Calculated properties

crystal	symmetry	case	theory	remark	ΔE_sub [eV]
Ruddlesden-Popper Ba2SnO4	-	substitutional titanium on the tin site (TiSn), 1/5 substitution	HSE06	-	-4.77
Nb2GaC	R-3m	Cd substituting for Ga, 1 in 7	PBEsol	-	0.62
InAl3B2As6	P1	Zn substituting for B (site 1 of 2), 1 in 8	r2SCAN	doubtful	-1.95
Ti3Pt2Ga	P4/mmm, No. 123	substitutional mercury on the gallium site (HgGa), 1/4 substitution	LDA	doubtful: it includes the strain energy of another functional's geometry	0.97
La2Ag3InAl4	P-4m2, No. 115	substitutional lithium on the silver site (LiAg) (5-fold site), 1/12 substitution	PBEsol	-	0.82
Ba2ZnO3	C2/c	Pd substituting for Zn, 1 in 4	OFR2	doubtful: it includes the strain energy of another functional's geometry	2.86
NaTlCdTe2	C2/m, No. 12	substitutional lithium on the cadmium site (LiCd), 1/6 substitution	AM05	doubtful: it includes the strain energy of another functional's geometry	-0.28
Ca2Ga2O5	Ima2, No. 46	substitutional manganese on the calcium site (MnCa), 1/8 substitution	HSE06	-	2.88
Pt3TeS4Se	-	P substituting for S (site 1 of 2) in a sheet, 1 in 16	LDA	doubtful: it includes the strain energy of another functional's geometry	1.19
LaYO3	P-6m2, No. 187	substitutional barium on the lanthanum site (BaLa), 1/6 substitution	r2SCAN	-	4.40
Sr3Ta2O7	I4/mmm, No. 139	substitutional bismuth on the tantalum site (BiTa), 1/4 substitution	vdW-DF	doubtful: it includes the strain energy of another functional's geometry	4.56
NiSiP2	P3m1, No. 156	substitutional antimony on the silicon site (SbSi), 1/9 substitution	LDA	doubtful: it includes the strain energy of another functional's geometry	1.35